Compound & System & Method & Remark & Infrared intensity (per cell, field normal to the surface) [km/mol] \\
\hline
β-Si3N4(0001) with 6.0 NH2 and 6.0 NH per nm² & band of the Si-N stretch of NH2 bonded to Si (one mode per cell) at the reacting site before the step N-Hf(NH2)(NMe2)2* + NH3 → N-Hf(NH2)2(NMe2)* + HNMe2 (earlier: Hf(NMe2)4 binds at N-H and loses NMe2 as HNMe2, then NH3 replaces the grafted group's NMe2 with NH2, releasing HNMe2), 1.5 nm² cell & rev-vdW-DF2 & not checked against measurements & 6.7 \\
clean Si(100)-p(2×2) with buckled dimers & band of the Si-N stretch of N bonded to two C and Si (mixed with the symmetric N-C stretch of CH3 bonded to N; one mode per cell) at the reacting site after the step HfCp(NMe2)3 → Hf(C5H5)(NMe2)2* + NMe2*, 1.2 nm² supercell & r²SCAN+rVV10 & not checked against measurements; the product may have lower forms & 4.8 \\
α-cristobalite SiO₂(101) with a single-silanol density of 4.9 nm⁻² & band of the Ti-O stretch of O bonded to Hf and Ti (one mode per cell) at the reacting site after the step Hf-O-H* + Ti(OMe)4 → Hf-O-Ti(OMe)3* + MeOH (earlier: HfCl4 binds at O-H and loses Cl as HCl, then H2O replaces the grafted group's Cl with OH, releasing HCl (three times)), 1.6 nm² supercell & PBEsol & not checked against measurements; the product may have lower forms; less sure, as it couples to atoms that were held & 250 \\